Simulation summary

crystal  case  method  Ta-F distance (breaking bond) [Å]  Ta-F Mayer bond order (breaking bond)  H-O distance (breaking bond) [Å]  H-O Mayer bond order (breaking bond)  Ta-O distance (forming bond) [Å]  Ta-O Mayer bond order (forming bond)
the transition state of the gas-phase protolysis TaF5 + CH3CH2OH → Ta(CH3CH2O)F4 + HF  singlet path  ωB97X-D3(BJ)  2.24  0.38  1.38  0.28  2.00  0.82